surface decomposition of MoOCl₄* to MoOCl₃* + Cl* on the Si termination of Mo₅Si₃(110) by rev-vdW-DF2 (remark: it probably has a faster way to split) -> breaking Mo-Cl bond distance at the TS 3.06 angstrom, imaginary frequency of the transition state (magnitude, rigid slab) 84 1/cm, net charge on the adsorbate at the saddle point (Bader partitioning) -2.19 e, ΔE_ZPE‡ for the forward reaction -0.02 eV
surface-bound IrF₅ on IrSi (011) in the b < a < c axis setting, Si-terminated by detailed balance with unit sticking on optB88-vdW//rev-vdW-DF2 (remark: the same calculation in rev-vdW-DF2 missed its lab check on binding energies; some starts fell apart, so it may be short-lived) -> log10 k_des(200 °C) in s⁻¹ -43.0, log10 k_des(300 °C) in s⁻¹ -32.3, log10 k_des(400 °C) in s⁻¹ -24.8
bare Mo(110) surface versus an amorphous Si₃N₄ surface with 4.3 NH₂ per nm² and 4.3 NH per nm², initial uptake of dicarbonyl(methylcyclopentadienyl)(nitrosyl)molybdenum after the inhibitor (dimethylamino)trimethylsilane (100 Pa; a full layer wherever it stays), p_precursor = 10 Pa by transition-state theory on rev-vdW-DF2//r2SCAN+rVV10 (no better than guessing on published processes) (remark: this method missed its lab check on sticking probabilities; first steps on ideal surfaces, not a film's selectivity; one patch of a glass that a learned potential made; the slab has a lower form; this approach missed its lab check on selectivity; uptake on Mo(110) is rough) -> log10 of the uptake selectivity for Mo(110) over Si₃N₄ (ratio of rates) at 150 °C 6.1, log10 of the uptake selectivity for Mo(110) over Si₃N₄ (ratio of rates) at 250 °C 4.9, log10 of the uptake selectivity for Mo(110) over Si₃N₄ (ratio of rates) at 350 °C 4.0
cobalt disilicide (space group Fm3̄m, no. 225), CaF2-type, (100) biaxial tension, equal in-plane strains, zero out-of-plane normal stress by r²SCAN (remark: past the first instability in r2SCAN) -> lowest phonon frequency at 14% biaxial strain (small-supercell wavevectors, translational modes excluded, negative if imaginary) -1.68 THz, lowest phonon frequency at 16% biaxial strain (small-supercell wavevectors, translational modes excluded, negative if imaginary) -3.33 THz, lowest phonon frequency at 18% biaxial strain (small-supercell wavevectors, translational modes excluded, negative if imaginary) -4.41 THz, lowest phonon frequency at 20% biaxial strain (small-supercell wavevectors, translational modes excluded, negative if imaginary) -5.18 THz
H/Si(100)-(2×1) with H-Si-Si-H dimers, etch step (*O)(*Si)(*SiH)SiF + HF(g) + H2O(g) → (*Si)(*SiH)SiF2···*OH + H2O(g) (HF adding across the Si-O back bond, with H2O as the proton's relay; O inserted in one of its back bonds), cell area 1.18 nm² by HSE06-D3(BJ)//r2SCAN+rVV10 with a CCSD(T) cluster correction (remark: r2SCAN+rVV10 missed its lab check on barriers; a better way to the gas may need less) -> overall activation barrier including desorption (largest uphill energy difference from any state to a later one) 1.36 eV
amorphous phase of In-Ga-Zn-O with 10:1:1 cation stoichiometry, O atom (bonded to 3 In and 1 Zn; 3.73 Å from the defect) at interstitial H (charge -1; as a hydroxyl; nearest metals Zn at 2.5 Å, In at 2.6 Å, In at 2.6 Å, In at 3.0 Å and In at 3.3 Å) by HSE06 on r2SCAN geometries (remark: such values missed their lab check; a learned potential made the glass; it may ionize in a larger cell; metals trap two of the electrons, and in HSE06 such forms are almost never as stable as charge +1) -> ¹⁷O quadrupole coupling constant (C_Q) -0.90 MHz
gas-phase EI fragmentation pathway ZrF₂(OH) + e⁻ → ZrF(OH) + F⁺ + 2e⁻ by ωB97M-V//ωB97X-D3(BJ) (remark: not checked against measurements; a ground state's spin is unsure) -> minimum energy thermochemically required for the reaction at 0 K 24.41 eV
the reaction MoI4* + Si* → MoI3* + SiI* on Si-terminated tetragonal MoSi2(112) by harmonic transition-state theory on optB88-vdW//rev-vdW-DF2 (remark: the same calculation in rev-vdW-DF2 missed its lab check on barriers; a lower path, on which other bonds change too, may exist) -> log10(k_f/s⁻¹) at 200 °C, per site at unit coverages 2.7, log10(k_f/s⁻¹) at 300 °C, per site at unit coverages 4.4, log10(k_f/s⁻¹) at 400 °C, per site at unit coverages 5.6
H₂O_ads on molybdenum (110) by r2SCAN+rVV10//rev-vdW-DF2 (remark: the same calculation in rev-vdW-DF2 missed its lab check on binding energies) -> free energy of adsorption with harmonic vibrational contributions at 200 °C and 10 Pa 0.27 eV, free energy of adsorption with harmonic vibrational contributions at 300 °C and 10 Pa 0.48 eV, free energy of adsorption with harmonic vibrational contributions at 400 °C and 10 Pa 0.69 eV
cyclo[CH(SiI₃)CHCHCHCH] on Si-terminated PtSi(011) (axes b < a < c) by rev-vdW-DF2 (remark: this method missed its lab check on binding energies) -> free energy of adsorption with harmonic vibrational contributions at 200 °C and 10 Pa -0.73 eV, free energy of adsorption with harmonic vibrational contributions at 300 °C and 10 Pa -0.40 eV, free energy of adsorption with harmonic vibrational contributions at 400 °C and 10 Pa -0.07 eV
NiLaPO (space group P4/nmm, no. 129), r²SCAN geometry by HSE06 -> specific Sharvin conductance, (001) plane 0.0389 ×10¹⁵ S/m², specific Sharvin conductance, (100) plane 0.551 ×10¹⁵ S/m², specific Sharvin conductance, (110) plane 0.501 ×10¹⁵ S/m², specific Sharvin conductance, (101) plane 0.495 ×10¹⁵ S/m², specific Sharvin conductance, (111) plane 0.474 ×10¹⁵ S/m²
bond-breaking step that turns adsorbed AlCl₂ into adsorbed AlCl plus chlorine adatom on Al/Ni-terminated NiAl(110) by harmonic transition-state theory on r2SCAN+rVV10//rev-vdW-DF2 (remark: the same calculation in rev-vdW-DF2 missed its lab check on barriers; the saddle has no imaginary mode on a rigid slab) -> log10 k_fwd (s⁻¹) at 200 °C 8.1, log10 k_fwd (s⁻¹) at 300 °C 8.8, log10 k_fwd (s⁻¹) at 400 °C 9.4, log10 of the reverse reaction rate per site in s⁻¹ at unit coverages and 300 °C 11.7
first transition state in the aqueous cleavage of the Si-C bond of Si(OH)2F-CH2SiH3 (a cluster model of SiC or SiCO) by acid hydrolysis with H3O⁺, 3 further explicit waters, etchant at 1 mol/L, direct path with no adduct; at this point: H transfer by ωB97M-V/SMD//B3LYP-D4 -> Wiberg bond index of the Si–C bond to the leaving group 0.55, net atomic charge of the silicon centre from intrinsic atomic orbitals 1.98 e, net atomic charge of the leaving C from IAO population analysis -1.13 e
HfAl₂O₅ glass, reaction Hf-O + HF → Hf-F + H-O of one molecule with one Hf-O bond, for one representative 2.29 Å Hf–O bond, attacked Hf coordinated by 7 O, leaving O by 3 Hf, at 94° and 103° to the breaking bond by r2SCAN+rVV10 (remark: this method missed its lab check on reaction energies; a learned potential made the glass; other bonds change too; the search is unsure in glasses with a metal; the molecule falls apart with no barrier) -> ΔG of reaction at 25 °C, 1 bar per gas -0.21 eV, ΔG of reaction at 400 °C, 1 bar per gas 0.39 eV, ΔG of reaction at 900 °C, 1 bar per gas 1.16 eV
clean TiN(100), reaction [C4H7O]* + Hf(NMe2)4 → NMe2* + [C4H7O]Hf(NMe2)3* (Hf(NMe2)4 = tetrakis(dimethylamido)hafnium) at a full inhibitor layer of butanal (bound by butanal → C4H7O* + ½ H2; 5.6 per nm²), supercell area 1.78 nm², p_gas = 10 Pa by transition-state theory on optB88-vdW//r2SCAN+rVV10 (remark: not checked against measurements; from a constrained structure, not a true saddle; with estimated vibrations) -> Arrhenius activation energy of the reaction from the adsorbed state at 250 °C 3.74 eV, log10(k/s⁻¹) from the adsorbed state at 250 °C -28.2, log10 of the reactive sticking coefficient at 250 °C -39.2
AlBr* + H* → Al* + HBr* on the Al-terminated Al₃Ti(110) surface by harmonic transition-state theory on rev-vdW-DF2 (remark: this method missed its lab check on barriers; only an estimate, as no saddle converged) -> log10(k_f/s⁻¹) at 200 °C, per site at unit coverages -5.5, log10(k_f/s⁻¹) at 300 °C, per site at unit coverages -2.2, log10(k_f/s⁻¹) at 400 °C, per site at unit coverages 0.2, log10 of the reverse reaction rate per site in s⁻¹ at unit coverages and 300 °C 10.8
gaseous MgEt2⁺, doublet, cation of: diethylmagnesium by ωB97X-D3(BJ) -> Hirshfeld charge of the magnesium atom 0.75 e, least positive Hirshfeld charge on one ethyl ligand 0.03 e, most positive Hirshfeld charge on one ethyl ligand 0.22 e, Hirshfeld spin population ρ_spin(Mg) -0.01, lowest Hirshfeld spin population on one ethyl ligand 0.36, highest Hirshfeld spin population on one ethyl ligand 0.65
SiC (space group F-43m), B on C's site at the antiphase boundary on (110), after sliding sideways from the ideal structure, charge -1 by r²SCAN (remark: not checked against measurements; the reference site may not be converged) -> ΔE_seg (site adjacent to the fault plane, nearest position, negative = segregation favored) -1.122 eV
HfZrO4 (space group Pc), Si on Hf's site next to interstitial H, polar orthorhombic phase, Hf and Zr in alternate (001) planes, charge +1, C1 symmetry, local vibrational mode: the 2nd highest of 2, a bend or wag of H across its bond to O by r²SCAN (remark: the structure may be metastable in r2SCAN) -> harmonic vibrational frequency 1180 1/cm, harmonic vibrational frequency of the deuterated defect (H → D) 871 1/cm, ¹⁸O-labelled mode wavenumber in the harmonic approximation (label replacing one ¹⁶O at 0.98 Å from the H of the defect) 1176 1/cm
Be-substituted wurtzite ZnO (50% cation-site substitution), cell relaxed to zero stress, single Zn₂₄Be₂₄O₄₈ SQS, all units switched together via the layered hexagonal phase by LDA (remark: not checked against measurements) -> switching barrier E_b 240.0 meV per formula unit, energy difference between the reversed and initial states at fixed dopant positions -2.8 meV per formula unit, switched charge density along c divided by two (P_s) 104.0 μC/cm²
gas-phase reaction TeH(OtBu) → TeH(OH) + Me2C=CH2 by transition-state theory on CCSD(T)//PBE0-D3(BJ) (remark: not checked against measurements) -> log10(k∞/s⁻¹) at 200 °C -11.4, log10(k∞/s⁻¹) at 300 °C -7.0, log10(k∞/s⁻¹) at 400 °C -3.8
gaseous ZnMe(NEt2)⁺, doublet, cation of: (diethylamido)(methyl)zinc by ωB97X-D3(BJ) -> ZPE 4.721 eV
Ta2N (space group P-3m1), randomly placed S atoms on N sites, 12.1 per 100 lattice sites, or 36% of the N sites by PBEsol -> minimum S–S nearest-neighbor distance 2.81 angstrom, smallest separation between any sulfur atom and its nearest nitrogen neighbour 3.07 angstrom, smallest separation between any sulfur atom and its nearest tantalum neighbour 2.32 angstrom, minimum N–N nearest-neighbor distance 3.05 angstrom, smallest separation between any nitrogen atom and its nearest tantalum neighbour 2.13 angstrom, minimum Ta–Ta nearest-neighbor distance 2.60 angstrom
polar orthorhombic (Pca21) ZrO₂ with Sc on 6.25% of the cation sites and compensating vacancies on 1.56% of the O sites, uniform cation-plane-crossing switching path through Pbcm (oxygen crosses), (001) film, ε_biax = +1%, one quasirandom Zr₃₀Sc₂O₆₃ cell by LDA (remark: the same calculation in r2SCAN+rVV10 missed its lab check; real films switch at far lower fields) -> intrinsic coercive field from max. dE/dP along the path, forward switching 15.3 MV/cm, intrinsic coercive field from the maximum slope of the switching path, backward 15.0 MV/cm
α-cristobalite SiO₂(101) slab bearing 4.9 single silanols (≡Si-OH) per square nanometer of surface, band of the torsion of OH bonded to Hf (one mode per cell) at the reacting site before the step Hf-O-H* + HfCl4 → Hf-O-HfCl3* + HCl (earlier: HfCl4 binds at O-H and loses Cl as HCl, then H2O replaces the grafted group's Cl with OH, releasing HCl (three times)), 1.6 nm² surface cell by rev-vdW-DF2 (remark: not checked against measurements; less sure, as it couples to atoms that were held) -> surface-normal component of the infrared intensity per cell 17 km/mol
amorphous InGaZnO4 (cooled at 3 K/ps), O atom (bonded to 1 In, 2 Ga and 1 Zn; 2.66 Å from the defect) at an O vacancy (charge 0; the missing O was bonded to 1 In, 1 Ga and 1 Zn; nearest metals In at 1.7 Å, Zn at 2.0 Å, Ga at 2.1 Å, Zn at 2.8 Å and Ga at 3.1 Å) by r²SCAN (remark: such values missed their lab check; a learned potential made the glass; it may ionize in a larger cell) -> ¹⁷O quadrupole coupling constant (C_Q) -4.43 MHz, EFG tensor asymmetry 0.11
polar orthorhombic (Pca21) HfO₂ with Gd on 6.25% of the cation sites and compensating vacancies on 1.56% of the O sites, (111) layer biaxially strained by -3%, one Hf₃₀Gd₂O₆₃ quasirandom cell, no configurational averaging by r2SCAN+rVV10 (remark: not checked against measurements; 4f levels left out) -> calculated E_gap (counting any defect levels) 3.72 eV
a-HfO₂ with a surface OH coverage of 6.7 per nm², reaction O-H* + HfCp(NMe2)3 → O-Hf(C5H5)(NMe2)2* + HNMe2 (HfCp(NMe2)3 = (cyclopentadienyl)tris(dimethylamido)hafnium) at a full inhibitor layer of (dimethylamino)trimethylsilane (bound by SiMe3(NMe2) + H* → SiC3H9* + C2H7N; 2.5 per nm²), surface cell area 1.19 nm² by r2SCAN+rVV10 (remark: not checked against measurements; a surface atom is drawn up, over an unknown barrier; an unconfirmed saddle; one patch of a glass that a learned potential made) -> transition-state energy relative to the separated reactants 1.21 eV, activation barrier from the adsorbed state 2.07 eV, E_TS(inhibited) − E_TS(uninhibited), each at its best site 2.94 eV
Cu(111) bearing an acac adlayer, 1.41 nm² cell, acac: acetylacetonate by rev-vdW-DF2 -> work function for an areal density of 0.7 adsorbates per nm² 4.09 eV, q_Bader per adsorbate (average, 0.7 nm⁻²) -0.70 e, work function for an areal density of 1.4 adsorbates per nm² 3.68 eV, q_Bader per adsorbate (average, 1.4 nm⁻²) -0.71 e, work function for an areal density of 2.1 adsorbates per nm² 3.52 eV, q_Bader per adsorbate (average, 2.1 nm⁻²) -0.71 e
otherwise H-covered Si(001)-2×1, with its top three layers of Ge, reaction Cl* + H* → HCl(g) (recombinative desorption) at neighbouring atoms of two dimers in one row (Ge-Cl and Ge-H), 2.36 nm² cell by HSE06-D3(BJ)//r2SCAN+rVV10 with a ωB97M-V cluster correction (remark: not checked against measurements; its electronic state is in doubt) -> reaction energy with products still adsorbed 2.79 eV, desorption energy of the gas-phase product -0.32 eV
supported Au_3 cluster on bare WC(0001), W-terminated, lowest-lying isomer found, unreacted with the support by RPBE (remark: the same calculation in r2SCAN+rVV10 missed its lab check) -> energy gain per atom on clustering of isolated adatoms (positive if clustering is favorable) -0.06 eV, E_detach (one atom to an isolated adatom) -0.05 eV, ΔE per atom relative to bulk metal -0.52 eV, average binding energy per atom of the supported cluster, free-atom reference (positive = bound) 2.98 eV
H interstitial in amorphous In-Ga-Zn-O (In:Ga:Zn = 3:2:1), 174-atom cell, configuration 3 by r2SCAN + transition-state theory (remark: a learned potential made the glass; the activation energy is too high, to judge by measurements) -> activation energy of the defect diffusion coefficient, charge +1, 100–400 °C 1.40 eV, base-10 logarithm of the diffusivity prefactor D_0 in cm²/s in the +1 charge state, 100–400 °C 0.1